Formula & Case & Method & Remark & Result \\
\hline
reaction Ni(CH2CHCH2)(Cp)* → Ni(CH2CHCH)(Cp)* + H* on Al-terminated NiAl(100) & - & rev-vdW-DF2 & the barrier may be too low, as DFT didn't follow the whole path & length of the breaking C-H bond in the transition state 1.42 Å; ν$_{imag}$ of the transition state (magnitude, slab frozen) 634 1/cm; Bader charge on the adsorbate in the transition state (net) -3.33 e; ΔE$_{ZPE}$‡ for the forward reaction -0.07 eV \\
splitting of chemisorbed CH$_3$O into adsorbed HCHO and a hydrogen adatom on Si-terminated Mo$_5$Si$_3$(110) & - & rev-vdW-DF2 & - & length of the breaking C-H bond in the transition state 1.50 Å; ν$_{imag}$ of the transition state (magnitude, slab frozen) 972 1/cm; Bader charge on the adsorbate in the transition state (net) -1.06 e; ΔE$_{ZPE}$‡ for the forward reaction -0.16 eV \\
reaction chd* → cyclo[CH2CHCHCHCHCH]* + H* on Rh(111) precovered with 2.5 Me-amd per nm² & 1.57 nm² cell, Me-amd: N,N'-dimethylacetamidinate, chd: 1,3-cyclohexadiene & rev-vdW-DF2 & - & length of the breaking C-H bond in the transition state 1.31 Å; ν$_{imag}$ of the transition state (magnitude, slab frozen) 245 1/cm; Bader charge on the adsorbate in the transition state (net) -0.21 e; ΔE$_{ZPE}$‡ for the forward reaction -0.12 eV \\
reaction Co(EtCp)2* → Co(cyclo[C(CHCH3)CHCHCHCH])(EtCp)* + H* on Si-terminated CoSi2(111) precovered with 8.1 H per nm² & surface cell area 1.49 nm² & rev-vdW-DF2 & the layer has a lower arrangement that the search missed & length of the breaking C-H bond in the transition state 2.04 Å; ν$_{imag}$ of the transition state (magnitude, slab frozen) 99 1/cm; Bader charge on the adsorbate in the transition state (net) -0.91 e; ΔE$_{ZPE}$‡ for the forward reaction -0.17 eV \\
splitting of surface-bound Co(CH$_2$CHCH$_2$)(CO)$_3$ into surface-bound Co(CH$_2$CHCH)(CO)$_3$ and H on the Co/Si-terminated (100) face of CoSi already carrying 2.6 N(CH$_3$)$_2$ adsorbates per square nanometer & surface cell area 1.56 nm² & rev-vdW-DF2 & - & length of the breaking C-H bond in the transition state 1.47 Å; ν$_{imag}$ of the transition state (magnitude, slab frozen) 507 1/cm; Bader charge on the adsorbate in the transition state (net) -0.83 e; ΔE$_{ZPE}$‡ for the forward reaction -0.13 eV \\
cyclo[CCH(O)CHCHCH](ads) + O(ads) → cyclo[C(O)CCHCHCH](ads) + OH(ads) on Cu(111) & - & rev-vdW-DF2 & - & length of the breaking C-H bond in the transition state 1.28 Å; H-O bond length in the transition state (forming bond) 1.38 Å; ν$_{imag}$ of the transition state (magnitude, slab frozen) 950 1/cm; Bader charge on the adsorbate in the transition state (net) -1.70 e; ΔE$_{ZPE}$‡ for the forward reaction -0.15 eV \\
CH$_3$C(O)CHC(CH$_2$)O* dissociation into CH$_2$C(O)CHC(CH$_2$)O* + H* on ScSi(010) (Sc/Si termination, c < a < b setting) & - & rev-vdW-DF2 & - & length of the breaking C-H bond in the transition state 1.70 Å; ν$_{imag}$ of the transition state (magnitude, slab frozen) 924 1/cm; Bader charge on the adsorbate in the transition state (net) -2.08 e; ΔE$_{ZPE}$‡ for the forward reaction -0.19 eV \\
the reaction CH3OH* → CH2OH* + H* on Ru(10-15) precovered with 1.2 chd per nm² & 1.69 nm² cell, chd: 1,3-cyclohexadiene & rev-vdW-DF2 & - & length of the breaking C-H bond in the transition state 1.45 Å; ν$_{imag}$ of the transition state (magnitude, slab frozen) 859 1/cm; Bader charge on the adsorbate in the transition state (net) -0.14 e; ΔE$_{ZPE}$‡ for the forward reaction -0.17 eV \\
reaction Ir(EtCp)(chd)* + O* → Ir(cyclo[C(CHCH3)CHCHCHCH])(chd)* + OH* on Ir(211) precovered with 7.7 O per nm² & 1.82 nm² cell, chd: 1,3-cyclohexadiene & rev-vdW-DF2 & - & length of the breaking C-H bond in the transition state 1.48 Å; H-O bond length in the transition state (forming bond) 1.19 Å; ν$_{imag}$ of the transition state (magnitude, slab frozen) 1501 1/cm; Bader charge on the adsorbate in the transition state (net) -0.17 e; ΔE$_{ZPE}$‡ for the forward reaction -0.12 eV \\
the reaction CH3C(CH3)NCH* → CH3C(CH2)NCH* + H* on Ni/Si-terminated NiSi(010) (axes b < a < c) & - & rev-vdW-DF2 & - & length of the breaking C-H bond in the transition state 1.59 Å; ν$_{imag}$ of the transition state (magnitude, slab frozen) 883 1/cm; Bader charge on the adsorbate in the transition state (net) -1.58 e; ΔE$_{ZPE}$‡ for the forward reaction -0.14 eV \\
decomposition of surface-bound CH to atomic C and H on the aluminum-terminated (10$\bar{1}$1) facet of Ni$_2$Al$_3$ & - & rev-vdW-DF2 & - & length of the breaking C-H bond in the transition state 1.79 Å; ν$_{imag}$ of the transition state (magnitude, slab frozen) 1154 1/cm; Bader charge on the adsorbate in the transition state (net) -2.85 e; ΔE$_{ZPE}$‡ for the forward reaction -0.14 eV \\
the reaction Ru(chd)* → Ru(cyclo[CH2CHCHCHCHCH])* + H* on Al/Ru-terminated RuAl(110) & chd: 1,3-cyclohexadiene & rev-vdW-DF2 & the barrier may be too low, as DFT didn't follow the whole path & length of the breaking C-H bond in the transition state 1.48 Å; ν$_{imag}$ of the transition state (magnitude, slab frozen) 799 1/cm; Bader charge on the adsorbate in the transition state (net) -0.10 e; ΔE$_{ZPE}$‡ for the forward reaction -0.13 eV \\
C$_2$H$_6$(ads) → C$_2$H$_5$(ads) + H(ads) on Al/Cu-terminated θ-CuAl$_2$(101) & - & rev-vdW-DF2 & - & length of the breaking C-H bond in the transition state 1.64 Å; ν$_{imag}$ of the transition state (magnitude, slab frozen) 963 1/cm; Bader charge on the adsorbate in the transition state (net) -0.54 e; ΔE$_{ZPE}$‡ for the forward reaction -0.18 eV \\
the reaction cyclo[CCHCHCHCHCH]* → cyclo[CCCHCHCHCH]* + H* on Si/Ti-terminated C54-TiSi2(131) (axes a < b < c) & - & rev-vdW-DF2 & - & length of the breaking C-H bond in the transition state 1.62 Å; ν$_{imag}$ of the transition state (magnitude, slab frozen) 958 1/cm; Bader charge on the adsorbate in the transition state (net) -1.66 e; ΔE$_{ZPE}$‡ for the forward reaction -0.18 eV \\
the reaction cyclo[CCH2CH2CHCCHCH2CH]* + O* → cyclo[CCHCH2CHCCHCH2CH]* + OH* on Pt(111) & - & rev-vdW-DF2 & - & length of the breaking C-H bond in the transition state 1.41 Å; H-O bond length in the transition state (forming bond) 1.18 Å; ν$_{imag}$ of the transition state (magnitude, slab frozen) 1228 1/cm; Bader charge on the adsorbate in the transition state (net) -0.52 e; ΔE$_{ZPE}$‡ for the forward reaction -0.17 eV \\
reaction Mo(PhEt)2* → Mo(cyclo[C(CHCH3)CHCHCHCHCH])(PhEt)* + H* on Mo(321) precovered with 0.6 PhEt per nm² & 1.67 nm² cell, PhEt: ethylbenzene & rev-vdW-DF2 & - & length of the breaking C-H bond in the transition state 1.57 Å; ν$_{imag}$ of the transition state (magnitude, slab frozen) 946 1/cm; Bader charge on the adsorbate in the transition state (net) -1.92 e; ΔE$_{ZPE}$‡ for the forward reaction -0.16 eV \\
CH$_3$NH$_2$* → CH$_2$NH$_2$* + H* step on a η2-CuAl(001) slab with Al/Cu termination, Miller indices referred to axes b < c < a & - & rev-vdW-DF2 & - & length of the breaking C-H bond in the transition state 1.53 Å; ν$_{imag}$ of the transition state (magnitude, slab frozen) 1256 1/cm; Bader charge on the adsorbate in the transition state (net) -0.63 e; ΔE$_{ZPE}$‡ for the forward reaction -0.19 eV \\
Ni(CH$_2$CHCH$_2$)$_2$* → Ni(CH$_2$CHCH$_2$)(CH$_2$CCH$_2$)* + H* on NiSi$_2$(111), Si-terminated, 5.2 CH$_3$ nm⁻² precoverage & surface cell area 1.15 nm² & rev-vdW-DF2 & the surface itself rearranges & length of the breaking C-H bond in the transition state 1.54 Å; ν$_{imag}$ of the transition state (magnitude, slab frozen) 1146 1/cm; Bader charge on the adsorbate in the transition state (net) -1.86 e; ΔE$_{ZPE}$‡ for the forward reaction -0.17 eV \\
reaction C2H5* → C2H4* + H* on Al-terminated Al3Ta(110) precovered with 4.3 C2H5 per nm² & surface cell area 1.4 nm² & rev-vdW-DF2 & - & length of the breaking C-H bond in the transition state 1.59 Å; ν$_{imag}$ of the transition state (magnitude, slab frozen) 760 1/cm; Bader charge on the adsorbate in the transition state (net) -0.63 e; ΔE$_{ZPE}$‡ for the forward reaction -0.16 eV \\
CH$_3$CCH* → CH$_3$CC* + H* on Si/Ti-terminated Ti$_5$Si$_3$(0001) & - & rev-vdW-DF2 & the program warned about an electronic state & length of the breaking C-H bond in the transition state 1.55 Å; ν$_{imag}$ of the transition state (magnitude, slab frozen) 861 1/cm; ΔE$_{ZPE}$‡ for the forward reaction -0.16 eV \\
Ta(CH$_3$)$_3$Cl$_2$* → Ta(CH$_2$)(CH$_3$)$_2$Cl$_2$* + H* on TaSi$_2$(10$\bar{1}$2), Si-terminated, 3.9 N(CH$_3$)$_2$ nm⁻² precoverage & surface cell area 1.53 nm² & rev-vdW-DF2 & the surface itself rearranges; the layer rearranges into a higher form than its reference, and a lower one may exist; getting through the layer probably has a higher barrier & length of the breaking C-H bond in the transition state 1.67 Å; ν$_{imag}$ of the transition state (magnitude, slab frozen) 901 1/cm; Bader charge on the adsorbate in the transition state (net) -1.56 e; ΔE$_{ZPE}$‡ for the forward reaction -0.02 eV \\